First-principles data

SCAN run on GaO4P (100) surface (I-4, No. 82), 7.4 Å thick film (remark: doubtful: it includes the strain energy of another functional's geometry) finished: surface energy γ = 1.0 J/m2